First-principles data

TiPt2In [P4/mmm], on the lattice of ScPt2In by PBEsol => lowest optical phonon at the zone centre (negative if imaginary) 72.66 cm⁻¹
InGaAlAs3 [Cm] by GFN1-xTB (tight binding) => lowest optical phonon at the zone centre (negative if imaginary) 20.50 cm⁻¹
KB3S5 [P1], -1.2% uniaxial strain along [010] by PBEsol => lowest optical phonon at the zone centre (negative if imaginary) 80.11 cm⁻¹
ScAgSSe [Cm], -2% biaxial strain in the (010) plane by PBEsol => lowest optical phonon at the zone centre (negative if imaginary) 61.23 cm⁻¹
cadmium sulfide [P6_3mc] by r2SCAN => lowest optical phonon at the zone centre (negative if imaginary) 20.21 cm⁻¹
SnZrBr6 [R-3] by r2SCAN => lowest optical phonon at the zone centre (negative if imaginary) 25.72 cm⁻¹
Pd8Te [I4/mmm], -2% uniaxial strain along [001] by PET-OMat-S (machine-learned potential) => lowest optical phonon at the zone centre (negative if imaginary) 68.76 cm⁻¹
GaBP2 [P3m1], -1.5% biaxial strain in the (0001) plane by HSE06 => lowest optical phonon at the zone centre (negative if imaginary) 72.05 cm⁻¹
NaH3N3C3O3Cl [R3m], -2.25% biaxial strain in the (0001) plane, other dimensions held by r2SCAN => lowest optical phonon at the zone centre (negative if imaginary) 24.39 cm⁻¹, mean electronic relative permittivity 2.343, long-wavelength refractive index (mean over directions) 1.531, birefringence (extraordinary less ordinary index) -0.238
ordered Zn0.5Hg0.5TiO3 [R3], +2.4% uniaxial strain along [0001] by r2SCAN => lowest optical phonon at the zone centre (negative if imaginary) 84.66 cm⁻¹, mean electronic relative permittivity 5.806, long-wavelength refractive index (mean over directions) 2.410, birefringence (extraordinary less ordinary index) -0.158
TaIrRhZn [I-4m2], +1.5% uniaxial strain along [001] by r2SCAN => lowest optical phonon at the zone centre (negative if imaginary) 130.5 cm⁻¹
Zr3Ru [Immm] by r2SCAN => lowest optical phonon at the zone centre (negative if imaginary) 107.9 cm⁻¹